compound; system; functional; remark; thermochemical onset at 0 K [eV]
the gas-phase dissociative ionization e⁻ + MoCpF → MoF⁺ + Cp + 2 e⁻; -; r2SCAN-D4//ωB97X-D3(BJ); not checked against measurements; 12.01
the gas-phase dissociative ionization e⁻ + ZrHF3 → ZrHF2 + F⁺ + 2 e⁻; -; ωB97M-V//ωB97X-D3(BJ); not checked against measurements; 24.26
gas-phase dissociative ionization e⁻ + Si(NH2)(OMe)2 → Si(NH2)(OMe) + OCH3⁺ (rearranged) + 2 e⁻; -; ωB97M-V//ωB97X-D3(BJ); not checked against measurements; 9.76
gas-phase dissociative electron attachment e⁻ + iPrCp → C8H10 (SMILES CC(C)C1=CC=C[C]1) + H⁻; parent molecule: isopropylcyclopentadienyl radical; B2GP-PLYP-D3(BJ)//ωB97X-D3(BJ); not checked against measurements; 4.30
formation of the Ti(NH₃)⁺/Cl⁻ ion pair in electron collisions with free TiCl(NH₃) molecules; -; r2SCAN-D4//ωB97X-D3(BJ); "not checked against measurements; a ground state's spin is unsure"; 6.68
gas-phase reaction e + YCl₃(AsH₃) → AsH₃⁺ + YCl₃ + 2e; -; B2GP-PLYP-D3(BJ)//ωB97X-D3(BJ); not checked against measurements; 10.53
gas-phase dissociative electron attachment e⁻ + InH(NMe2)2 → In(NMe2)2⁻ + H; -; PBE0-D3(BJ)//ωB97X-D3(BJ); not checked against measurements; 0.88
dissociative attachment process e + SbF₂Br → F + SbFBr⁻ in the gas phase; -; r2SCAN-D4//ωB97X-D3(BJ); "not checked against measurements; a ground state's spin is unsure"; 3.19
gas-phase dissociative ionization e⁻ + Ge(vinyl)3 → Ge(vinyl)2⁺ + C2H3 + 2 e⁻; -; r2SCAN-D4//ωB97X-D3(BJ); not checked against measurements; 10.02
gas-phase dissociative electron attachment e⁻ + CuH(acac) → CuH + acac⁻; acac: acetylacetonato; r2SCAN-D4//ωB97X-D3(BJ); not checked against measurements; 0.22
ClO(g) + e⁻ → O⁻(g) + Cl(g); -; PBE0-D3(BJ)//ωB97X-D3(BJ); not checked against measurements; 1.45
gas-phase dissociative ionization e⁻ + HfCl3(StBu) → HfCl2(StBu) + Cl⁺ + 2 e⁻; -; ωB97M-V//ωB97X-D3(BJ); not checked against measurements; 18.30